| Formula | Symmetry | Case | Theory | Remark | Result |
|---|---|---|---|---|---|
| BAl₆P₂As₅ | Imm2 | (001) in-plane biaxial strain of +1% | DFT-r2SCAN | - | electron effective mass 0.34 m0 |
| Cu2CdSnS2Se2 | Pc | - | PET-MAD-S 1.6 (machine-learned potential) | - | transverse sound velocity v_t of the polycrystalline aggregate 2.031 km s⁻¹; Debye temperature from elastic constants 239.4 K |
| PbCdSn₂Te₄ | I4/mmm | - | DFT-PBEsol | - | ΔH_f -0.30 eV atom⁻¹ |
| HfMoPtS₆ | Cm | - | r2SCAN+rVV10 | - | average distance from the Mo site to its 6 nearest neighbors 2.432 Å |
| Ba₂LaTaO₆ | R-3 | +1.5% strain along the [1-100] axis, no transverse cell relaxation | G0W0+BSE | doubtful | ground-state direct-exciton binding energy 0.637 eV; RI at 589 nm (incl. excitons) 2.208 |
| SrMnAgP | P4/nmm | - | DFT-PBEsol | - | calculated band gap E_g 0.00 eV |
| GdAgOS | P4/nmm | cell parameters taken from GdAgOSe | DD-r2SCANH | - | net spin moment 1.75 μ_B/atom |
| SrScIr2Ga2 | P-3m1 | - | DFT-PBEsol | - | single-crystal elastic constant C33 106.0 GPa; single-crystal elastic constant C44 38.62 GPa; Poisson's ratio (Hill) 0.289; v_L (polycrystal) 3.963 km s⁻¹; transverse sound velocity v_t of the polycrystalline aggregate 2.157 km s⁻¹; Debye temperature from elastic constants 264.7 K |
| CuHg₂AlSe₄ | Cm | - | DFT-r2SCAN | - | ΔH_f -0.44 eV atom⁻¹ |
| zeta-Ta₄C₃ | - | - | DFT-HSE06 | - | density of electronic states g(E) within roughly 0.2 eV on either side of the Fermi level 0.179 states/eV per atom |
| ScSeF | C2/m | - | SevenNet-0+D3(BJ) (machine-learned potential) | without LO-TO splitting | top zone-centre optical mode 300 cm-1 |
| LaLu₅IrSe₂ | Amm2 | - | N12 | doubtful: it includes the strain energy of another functional's geometry | ΔH_f -0.77 eV atom⁻¹ |
| Sn8Ge3Pb5 | Pm | - | DFT-r2SCAN | - | volumetric mass density 6.561 g/cm³; average nearest-neighbor distance 2.784 Å; cell length a 9.263 Å; b lattice parameter 4.582 Å; unit-cell edge length c 13.93 Å; angle β between the conventional lattice vectors a and c 109.4 degrees |
| NaMnAsO₄ | I-4 | magnetic configuration: parallel | MS-PBEl | - | largest local spin magnetic moment μ_spin 4.465 Bohr magnetons |
| C₂₀H₁₆Cl₄Cu₄P₄ | P-1 | - | DD-RSH-CAM | - | calculated band gap E_g 3.48 eV |
| C₆H₁₂Se₂ | P-1 | - | GW (G₀W₀@r2SCAN) | - | calculated band gap E_g 4.10 eV |